[HSE06] FeCl₂F (Pnna): maximum absolute site-projected moment within Fe spheres = 3.97 Bohr magnetons, maximum absolute site-projected moment within Cl spheres = 0.21 Bohr magnetons